DFT results

Compound  Symmetry  System  Method  Remark  Result
polar orthorhombic hafnium oxide  Pca2₁  F_O–Ti_Hf center, charge -1, spin 1, on the O site with 3 Hf at a mean 2.10 Å, about C1 symmetry, nucleus: F with 1 Ti at 2.20 Å, 2 Hf at 2.20 to 2.23 Å and 1 O at 2.45 Å, part of the defect, 2.2 Å from the atom with the most spin  PBEsol on HSE06 geometries  the electron may be partly the host's own; in a test radical the isotropic part was over 25% off the all-electron value  Fermi contact hyperfine constant for ¹⁹F -6.44 MHz; anisotropic ¹⁹F hyperfine constant b (A∥ = a + 2b) -4.20 MHz
zircon-type ZrSiO₄  -  Al_Si–F_O center, charge -1, spin 1/2, about Cs symmetry, nucleus: F with 1 Al at 1.74 Å and 2 Zr at 2.25 to 2.36 Å, part of the defect, 2.25 Å from the atom with the most spin  DD-PBE0 on HSE06 geometries  -  Fermi contact hyperfine constant for ¹⁹F -10.1 MHz; anisotropic ¹⁹F hyperfine constant b (A∥ = a + 2b) 19.3 MHz; Voronoi spin population of the atom 0.041 electrons
hafnon (hafnium silicate)  -  F_O–N_O center, charge -1, spin 1/2, about Cs symmetry, nucleus: F with 2 Hf at 2.04 to 2.29 Å, part of the defect, 2.57 Å from the atom with the most spin  hybrid DFT (HSE06)  this charge is never the stable one; in a test radical the isotropic part was over 25% off the all-electron value  Fermi contact hyperfine constant for ¹⁹F -3.96 MHz; anisotropic ¹⁹F hyperfine constant b (A∥ = a + 2b) 1.03 MHz
HZO  Pc  F_O–Y_Hf center, polar orthorhombic phase, Hf and Zr in alternate (001) planes, charge +1, spin 1/2, on the O site with 2 Hf and 1 Zr at a mean 2.11 Å, about C1 symmetry, nucleus: F with 1 Y at 2.20 Å, 1 Zr at 2.21 Å, 1 Hf at 2.23 Å and 1 O at 2.41 Å, part of the defect, 3.17 Å from the atom with the most spin  PBEsol on HSE06 geometries  a lower, rearranged state exists; in a test radical the isotropic part was over 25% off the all-electron value  Fermi contact hyperfine constant for ¹⁹F 0.77 MHz; anisotropic ¹⁹F hyperfine constant b (A∥ = a + 2b) 1.29 MHz
baddeleyite (zirconia)  -  F_O–Ga_Zr center, charge -1, spin 1/2, on the O site with 3 Zr at a mean 2.09 Å, about C1 symmetry, nucleus: F with 2 Zr at 2.09 to 2.21 Å, part of the defect, 2.43 Å from the atom with the most spin  r2SCAN on HSE06 geometries  this charge is never the stable one; in a test radical the isotropic part was over 25% off the all-electron value  Fermi contact hyperfine constant for ¹⁹F 443 MHz; anisotropic ¹⁹F hyperfine constant b (A∥ = a + 2b) 33.2 MHz